First-principles data

According to HSE06-D3(BJ)//r2SCAN+rVV10, the reaction Hf(acac)4* → Hf vacancy + Hf(acac)4(g) at a top Hf atom (originally bonded to 6 F; already out on the surface, 6.3 Å from its lattice site) on fluorinated monoclinic HfO2(-111), with 18.3 F per nm² (in a rebuilt form of the surface, 1.31 nm² cell) (remark: not checked against measurements; a state may be metastable; crowded by its periodic images; the surface has many rebuilt forms, and lower ones may exist; the surface is metastable, as it has a lower form) has an E_des(etch product) of 3.86 eV.